r2SCAN run on Pd2InGa [P63/mmc] finished: net spin moment = 0.00 μB per atom
r2SCAN run on MgRuVO6 [P-421m] finished: net spin moment = 0.00 μB per atom
r²SCAN+rVV10 run on Ga6Ba2Se11 [P1, triclinic] finished: net spin moment = 0.00 μB per atom
r2SCAN run on Tl3GdO4 [R-3m] finished: net spin moment = 0.00 μB per atom
r2SCAN run on CoBO3 [C2/c, monoclinic] finished: net spin moment = 0.00 μB per atom
PBEsol run on Lu2PbCaO5 [Cmcm, orthorhombic] finished: net spin moment = 0.00 μB per atom
r2SCAN run on Pb2Ti2C [P6_3/mmc, hexagonal] finished: net spin moment = 0.00 μB per atom
r²SCAN+rVV10 run on Hf5Ag3B [P63/mcm] finished: net spin moment = 0.00 μB per atom
r²SCAN+U+rVV10 run on TiCl2F [P4_2/mmc, tetragonal] (remark: the magnetic order is undecided) finished: net spin moment = 0.25 μB per atom
r²SCAN+rVV10 run on B33 ZrNi [Cmcm] finished: net spin moment = 0.00 μB per atom
PBE run on V8Zr4N7 [Cmm2, orthorhombic] finished: net spin moment = 0.00 μB per atom
r²SCAN+rVV10 run on ordered Cd0.5Zn0.5Cl2 [C2/m, monoclinic] finished: net spin moment = 0.00 μB per atom
PBE run on 1T'-TaTe2 [C2/m] finished: net spin moment = 0.00 μB per atom
r²SCANh run on ilmenite-type LiAsO3 finished: net spin moment = 0.00 μB per atom
r2SCAN run on Rh2BaP2 [I4/mmm, tetragonal] finished: net spin moment = 0.00 μB per atom
r²SCAN+rVV10 run on Hg2SiSe4 [I-4, tetragonal] finished: net spin moment = 0.00 μB per atom